Calculated properties

- Al1 La2 Ni8 Si1 [Immm]: SevenNet-0 (machine-learned potential) volume 14.7 Å³ per atom
- As1 C2 Si1 Ta4 [P6̄m2]: vdW-DF2 volume 15.0 Å³ per atom